Calculated properties

vdW-DF-cx predicts that a neutral Sb monovacancy (next to 3 Al and 1 Ga) in gallium aluminum antimonide GaAl4Sb5 [I-4] (30-atom cell, chemical potentials of the pure elements) (remark: doubtful: it includes the strain energy of another functional's geometry) has a defect formation energy of 3.06 eV. LDA predicts that a neutral Ga interstitial in Ba3Ga2 [P4/mbm] (30-atom cell, Ba-rich) (remark: doubtful: it includes the strain energy of another functional's geometry) has a defect formation energy of 0.17 eV. SCAN+rVV10 gives a neutral In monovacancy (site 1 of 2) in CdIn2S2Se2 [C2] (35-atom cell, chemical potentials of the pure elements) (remark: doubtful: it includes the strain energy of another functional's geometry) a defect formation energy of 5.34 eV. HSE06 gives a neutral Cu vacancy in CaCuSb [P63/mmc] (24-atom cell, from the pure elements) (remark: doubtful: it includes the strain energy of another functional's geometry) a defect formation energy of 0.52 eV. PBEsol predicts that a neutral S monovacancy in Ge2STe [R3m] (28-atom cell, chemical potentials of the pure elements) (remark: doubtful) has a defect formation energy of 2.26 eV. PBEsol predicts that a neutral Pt-on-Au antisite in Y3Pt2Au3 [P31m] (24-atom cell, from the pure elements) has a defect formation energy of -0.31 eV. PBEsol gives a neutral P interstitial in In7GaP4As4 [Pmm2] (32-atom cell, from the pure elements) a defect formation energy of 2.53 eV. r2SCAN-L predicts that a neutral interstitial O atom in CdZn3S3Se [Cm] (32-atom cell, chemical potentials of the pure elements) (remark: doubtful: it includes the strain energy of another functional's geometry) has a defect formation energy of 0.10 eV. r2SCAN gives a neutral Cu antisite on the As site in strontium copper arsenide SrCuAs [I41md] (54-atom cell, chemical potentials of the pure elements) a defect formation energy of 3.22 eV. HSE06+D3(BJ) gives a neutral Bi antisite on the Se site (next to 6 Sb) in BiSb5Se3Te6 [P3m1] (45-atom cell, chemical potentials of the pure elements) (remark: doubtful: it includes the strain energy of another functional's geometry) a defect formation energy of 1.65 eV. PBEsol gives a neutral Zr interstitial in Zr4CO [Pnc2] (24-atom cell, from the pure elements) a defect formation energy of 4.80 eV. PBEsol predicts that a neutral Sr monovacancy in strontium ruthenium rhodium germanide Sr2RuRhGe2 [P-4m2] (24-atom cell, chemical potentials of the pure elements) has a defect formation energy of 2.06 eV. MS1 predicts that a neutral S vacancy (site 2 of 7) in In2Sn3S7 [P21/m] (48-atom cell, from the pure elements) (remark: doubtful: it includes the strain energy of another functional's geometry) has a defect formation energy of 1.46 eV. r2SCAN gives a neutral Al monovacancy (site 1 of 5) in gallium aluminum nitride GaAl7N8 [Amm2] (48-atom cell, chemical potentials of the pure elements) a defect formation energy of 8.57 eV. r2SCAN gives a neutral S monovacancy (site 2 of 3) in BeZn5S3Se3 [Cm] (36-atom cell, chemical potentials of the pure elements) a defect formation energy of 3.94 eV. r2SCAN predicts that a neutral Zr vacancy in Sc2HfZr4Ti [P4/mmm] (32-atom cell, from the pure elements) has a defect formation energy of 1.97 eV.